Calculated properties

Formula & System & Theory & Remark & Result \\
\hline
Si(100)-(2×1):F with one F on each dimer atom & etch step (*Ge)2(*GeF)SiF + F2(g) → (*Ge)2SiF2 + *GeF2 (F2 breaking the Si-Ge dimer bond; Ge in place of three of the site's Si neighbours), 1.18 nm² slab cell & r2SCAN+rVV10 & - & zero-point correction to the reaction energy (from the separated reactants to the product) 0.07 eV \\
otherwise H-covered Si0.5Ge0.5(001)-2×1 & reaction Cl* + H* → HCl(g) (recombinative desorption) at the two atoms of one dimer (Si-Cl and Si-H), 2.46 nm² cell & r2SCAN+rVV10 & one random arrangement of the alloy & zero-point correction to the reaction energy (to the separated products) -0.08 eV \\